{"compound": "K2NiPbO4", "space_group": "P2/m, #10", "system": "ferromagnetic order", "method": "HISS", "calculated VBM–CBM gap [eV]": 3.05}
{"compound": "Y2C3N6", "space_group": "R-3c, #167", "system": "under biaxial strain of +1.2% in the (0001) plane", "method": "HSE06 hybrid DFT", "(0001) out-of-plane strain [%]": -0.633}